DFT results

Formula, Case, Method, Remark, Energy per atom referenced to the P6/mmm structure [meV per atom]
Si-V, unrelaxed symmetry: Cmcm, DFT (LDA), doubtful: it includes the strain energy of another functional's geometry, 2.80